clean (100) surface of TiN, intact adsorbed TiCl4, areal coverage of 0.86 per square nanometer
functional: r2SCAN on r2SCAN+rVV10 geometries
work function with the adsorbate: 3.95 eV